Calculated properties

Tm₂MgTiO₆ in No. 14, (010) surface plane by r²SCAN -> surface energy per unit area 1.50 J/m^2